Simulation summary

According to AM05, tetragonal Ti₄Pt₄GeSi₃ (#121) has a calculated direct band gap of 0.880 eV.

At the HSE06 level, rhombohedral YCdInO₄ (#160) (on the lattice of ScCdInO4) shows a calculated direct band gap of 2.903 eV.

According to HSE06, cubic TaMnIrAl (#216) (+0.75% uniaxial strain along [111]) has a calculated direct band gap of 1.453 eV, a strain energy of 1.010 meV per atom and an applied uniaxial stress (σ > 0 for tension) of 3.069 GPa.

At the HSE06 level, monoclinic CdHgZn₂S₄ (#8) (at 6 GPa) shows a calculated direct band gap of 2.207 eV.